[HISS] CaAuAs in No. 186, (11-20) surface, 11.0 Å film: calculated E_g^dir = 1.287 eV
[v2-sregTM] Y6RhIn2 in No. 189: density of states within about 0.4 eV of the Fermi energy = 1.337 states/eV per atom
[HISS] SrMg4 in No. 87, (001) surface, 10.6 Å film: workfunction = 3.34 eV
[PET-MAD-S 1.6 (machine-learned potential)] Ba3NF3 in P21/m, (010) surface, 8.0 Å film: surface energy = 0.54 J/m2
[SCAN] Ta4AuSiC2 in No. 187, neutral gold vacancy defect, 32-atom cell: density of states within about 0.4 eV of the Fermi energy = 0.425 states/eV per atom
[r2SCAN+D3(BJ)] YBiO2I2 in P4mm, neutral I vacancy (next to 1 Bi, 8 I, 4 O and 4 Y), 24-atom cell, from the pure elements: formation enthalpy = 3.98 eV
[HSE06 hybrid DFT] Ag9ZnIn2 in P4/mmm, neutral Ag interstitial, 24-atom cell: density of states within about 0.4 eV of the Fermi energy = 0.239 states/eV per atom
[r2SCAN meta-GGA] D03-type V3Al, (110) surface, 8.5 Å film: surface energy = 2.43 J/m2
[N12-SX] strontium dithionate (SrS2O6) in No. 146, 2D slab, 2 layers (remark: doubtful: the cells may differ in a second way, such as a distortion that only some of them made, so their differences needn't come from the stated change): calculated E_g^dir = 7.577 eV
[HSE06 hybrid DFT] Y2ScCu3 in P4/mmm (remark: doubtful: it includes the strain energy of another functional's geometry): formation energy = -0.25 eV/atom
[DFT (PBEsol)] Y3Sc2InN6 in No. 99, neutral yttrium vacancy defect (site 2 of 3), 48-atom cell (remark: doubtful: the moment doesn't fit the electron count, so bands are partly filled on this k-mesh): net spin magnetisation per cell = 1.144 μ_B, largest on-site spin moment = 0.125 μ_B
[DFT (PBEsol)] AgInSe2 in R-3m, Sn substituting for In, 1 in 7: energy of substitution = -0.02 eV
[HSE06 hybrid DFT] ordered Zr0.25Ti0.75Zn2 in No. 156, neutral titanium vacancy defect (next to 4 Ti and 12 Zn), 36-atom cell, from the pure elements (remark: doubtful: it includes the strain energy of another functional's geometry): formation enthalpy = 2.45 eV
[SevenNet-0 (machine-learned potential)] Sr2Mg2SiGe in No. 99, neutral nitrogen at an interstitial site, 24-atom cell, from the pure elements: formation enthalpy = -0.53 eV
[r2SCAN+SOC] Ti4BiN2S in P-6m2, (11-20) surface, 4.8 Å film: calculated band gap = 0.00 eV
[PBEsol+D3(BJ)] In4Ga3Sb7 in I-4m2, Ge substituting for Ga (site 2 of 2), 1 in 6 (remark: doubtful: it includes the strain energy of another functional's geometry): energy of substitution = 0.86 eV
[DFT-LDA] ReSTe in No. 2, 2D slab, 3 layers: ionisation energy = 5.20 eV
[rSCAN] SC16 gallium arsenide, scandium substituting for gallium, 1 in 16 (remark: doubtful: it includes the strain energy of another functional's geometry): energy of substitution = -1.25 eV
[r2SCAN meta-GGA] MgScGa in No. 62: formation energy = -0.47 eV/atom
[DFT (PBEsol)] Sc3Pd2Zn3 in No. 189, neutral zinc self-interstitial, 24-atom cell: density of states within about 0.4 eV of the Fermi energy = 0.621 states/eV per atom
[r2SCAN meta-GGA] cobalt(III) selenide (Co2Se3), (0001)-oriented slab, about 10 Å thick (remark: doubtful: the cells may differ in a second way, such as a distortion that only some of them made, so their differences needn't come from the stated change): workfunction = 4.79 eV
[r2SCAN meta-GGA] Ba6Bi3O2 in No. 139, neutral oxygen self-interstitial, 33-atom cell: density of states within about 0.4 eV of the Fermi energy = 0.646 states/eV per atom
[HSE06 hybrid DFT] SrPt4ZnSb in No. 2, neutral platinum vacancy defect (site 3 of 4), 42-atom cell: density of states within about 0.4 eV of the Fermi energy = 0.278 states/eV per atom
[HSE06 hybrid DFT] Ru3Ir in No. 187, gold substituting for ruthenium (next to 3 Ir and 9 Ru), 1 in 27: density of states within about 0.4 eV of the Fermi energy = 0.633 states/eV per atom